Computed values

r2SCAN meta-GGA predicts that a Zn atom (bonded to 4 O at 1.95 to 2.05 Å) in amorphous InGaZnO4 of low density (5.24 g/cm³) (defect-free, quenched sample 6) (remark: such values missed their lab check; a learned potential made the glass; the sign means little, as η is near 1) has a ⁶⁷Zn C_Q of 20.1 MHz and a quadrupolar asymmetry parameter η$_{Q}$ of 0.92.